1. CuV2Se4 in Fd-3m: DFT (LDA) (remark: not the ground state) formation enthalpy -0.5 eV per atom
2. Mg4GeBr4 in P-43m: PBE+D3(BJ) formation enthalpy -0.8 eV per atom
3. ordered Sn0.5Ge0.5Bi2Se4, free-standing 2D crystal: DFT (r2SCAN) (remark: doubtful) ionization potential (IP) 5.8 eV
4. LuYSi2O7 in C2/c: SevenNet-l3i5 (machine-learned potential) minimum optical phonon frequency ω_min at the Γ point (imaginary modes negative) 60.59 cm⁻¹
5. ordered WS1.5Se0.5 in P3m1: HSE06@PBE calculated energy gap 1.3 eV
6. HfSe2, sheet: hybrid DFT (HSE06) calculated Eg (direct) 2.208 eV
7. Co6PtNi in P-6m2, +2% [11-20] uniaxial strain: BLYP magnetic moment per atom 1.4 μ_B/atom
8. PtZnO2 in P4/nmm, -2.25% biaxial strain in the (001) plane, other dimensions held: HSE06@PBE calculated Eg (direct) 2.296 eV